Computed values

| Formula | Symmetry | Case | Theory | Remark | Critical engineering strain εc at peak tensile stress [%] |
|---|---|---|---|---|---|
| CdSe | P6_3mc | B4 structure, tensile axis ∥ [0001], uniaxial stress state | RPBE | not checked against measurements | 12.5 |
| SiO2 | P4_12_12 | tetragonal α-cristobalite, [100] tension, other five stress components relaxed | DFT-PBEsol | not checked against measurements; the structure may change to another form before the highest stress; the crystal gives way abruptly | 36.9 |
| TaN | P-6m2 | WC prototype, [2-1-13] tensile loading, all other stresses zero | DFT-r2SCAN | not checked against measurements; in r2SCAN an instability sets in before the peak | 17.5 |
| SnS2 | P-3m1 | 1T, tension along [0001], other stresses relaxed | rev-vdW-DF2 | not checked against measurements | 12.5 |
| InP | P6_3mc | B4 structure, tensile axis ∥ [0001], uniaxial stress state | DFT-r2SCAN | not checked against measurements | 16 |